Calculated properties

MACE-MPA-0 (machine-learned potential) gives Zr3HfZn4 (P4/mmm, #123) an E_f of -0.26 eV per atom. SOGGA predicts that IrAgIn2 (Pmmm, #47) has an E_f of -0.01 eV per atom. HSE06 hybrid DFT gives YScZn6 (P4/mmm, #123) a DOS near E_F (about ±0.2 eV) of 0.285 states/eV per atom, an isotropic shear modulus μ (Hill approximation) of 41.07 GPa, an aggregate Young's modulus Y (VRH) of 104.2 GPa, a stiffness matrix element C11 of 137.3 GPa, a stiffness matrix element C12 of 36.93 GPa and a stiffness matrix element C13 of 54.89 GPa. DFT (PBEsol) gives Ti3O (R-3c) an E_f of -1.50 eV per atom.